Compound; Case; Method; Remark; Minimum Al–Mo separation [Å]; Minimum Al–Al separation [Å]; Aluminum solute charge by Bader partitioning [e]; Grain boundary expansion relative to the clean boundary, measured along the boundary normal [Å]
Al at the Σ5 (310)[001] symmetric tilt grain boundary in bcc Mo; substituting for Mo, 6.37 solute atoms per nm²; r2SCAN meta-GGA; the solute changed the boundary's structure; 2.58; 3.15; 1.15; -0.17